Compound & Space group & Functional & Result \\
\hline
SnSeS & No. 14 & r²SCAN+rVV10 & hydrogenic acceptor ionization energy EA 152.9 meV; hydrogenic acceptor radius 5.8 angstrom; donor level depth EC − ED (hydrogenic model) 59.5 meV; effective Bohr radius of a hydrogenic donor 15.0 angstrom; static dielectric constant for point-charge screening 8.1 \\
AcSnSe3 & No. 14 & r²SCAN+rVV10 & hydrogenic acceptor ionization energy EA 44.2 meV; hydrogenic acceptor radius 10.2 angstrom; donor level depth EC − ED (hydrogenic model) 54.2 meV; effective Bohr radius of a hydrogenic donor 8.2 angstrom; static dielectric constant for point-charge screening 16.5 \\
Pb9TiO11 & P4 & r²SCAN+rVV10 & hydrogenic acceptor ionization energy EA 98.8 meV; hydrogenic acceptor radius 3.9 angstrom; donor level depth EC − ED (hydrogenic model) 21.4 meV; effective Bohr radius of a hydrogenic donor 17.1 angstrom; static dielectric constant for point-charge screening 19.9 \\
GeSeS & No. 14 & r²SCAN+rVV10 & hydrogenic acceptor ionization energy EA 245.9 meV; hydrogenic acceptor radius 4.0 angstrom; donor level depth EC − ED (hydrogenic model) 178.4 meV; effective Bohr radius of a hydrogenic donor 5.6 angstrom; static dielectric constant for point-charge screening 7.3 \\
BiGaO3 & No. 160 & r2SCAN & hydrogenic acceptor ionization energy EA 69.2 meV; hydrogenic acceptor radius 4.5 angstrom; donor level depth EC − ED (hydrogenic model) 12.5 meV; effective Bohr radius of a hydrogenic donor 23.9 angstrom; static dielectric constant for point-charge screening 24.2 \\
BiBO3 & No. 14 & r2SCAN & hydrogenic acceptor ionization energy EA 108.1 meV; hydrogenic acceptor radius 4.4 angstrom; static dielectric constant for point-charge screening 16.7 \\
LiInS2 & P3m1 & r2SCAN & hydrogenic acceptor ionization energy EA 124.6 meV; hydrogenic acceptor radius 4.4 angstrom; donor level depth EC − ED (hydrogenic model) 78.2 meV; effective Bohr radius of a hydrogenic donor 7.1 angstrom; static dielectric constant for point-charge screening 13.5 \\
LaSnSe3 & No. 14 & r²SCAN+rVV10 & hydrogenic acceptor ionization energy EA 20.8 meV; hydrogenic acceptor radius 15.3 angstrom; donor level depth EC − ED (hydrogenic model) 55.2 meV; effective Bohr radius of a hydrogenic donor 5.8 angstrom; static dielectric constant for point-charge screening 23.1 \\
orthorhombic GeS & Pnma & r²SCAN+rVV10 & hydrogenic acceptor ionization energy EA 55.5 meV; hydrogenic acceptor radius 7.1 angstrom; static dielectric constant for point-charge screening 18.1 \\
BiInS3 & No. 11 & r²SCAN+rVV10 & hydrogenic acceptor ionization energy EA 14.7 meV; hydrogenic acceptor radius 15.2 angstrom; donor level depth EC − ED (hydrogenic model) 5.3 meV; effective Bohr radius of a hydrogenic donor 42.7 angstrom; static dielectric constant for point-charge screening 32.1 \\